formula; symmetry; system; method; calculated E_g [eV]; observed
GaS; No. 225; keeping the GaSe lattice; r2SCAN; 0.0; unstrained GaS (β): band gap 2.5 eV (indirect)
Ti2VPtN; No. 123; -; r2SCAN; 0.0; -
ZrFe2Sn; No. 225; -; HSEsol; 1.6; -
Co2CuAl3; P4/mmm; +1.5% biaxial strain in the (100) plane; AM05; 0.0; -